Calculated properties

diamond cubic Si (Fd-3m), Zn on Si's site next to interstitial F, charge 0, spin 1/2, about Cs symmetry, nucleus: Si with 4 Si at 2.36 Å, 3.7 Å from the atom with the most spin, mean of 2 alike by DD-PBE0 on HSE06 geometries (remark: the isotropic part lacks core polarization) → Fermi-contact hyperfine coupling a for silicon-29 -11.4 MHz, silicon-29 dipolar hyperfine coupling constant (A∥ − A_iso)/2 -3.71 MHz
beta-Si3N4 (P63/m), C on Si's site next to a vacancy of N, charge -2, spin 1/2, on the N site with 3 Si at a mean 1.74 Å, about C1 symmetry, nucleus: Si with 4 N at 1.73 to 1.76 Å, 2.9 Å from the atom with the most spin by r2SCAN on HSE06 geometries (remark: the isotropic part lacks core polarization) → Fermi-contact hyperfine coupling a for silicon-29 -24.6 MHz, silicon-29 dipolar hyperfine coupling constant (A∥ − A_iso)/2 -2.39 MHz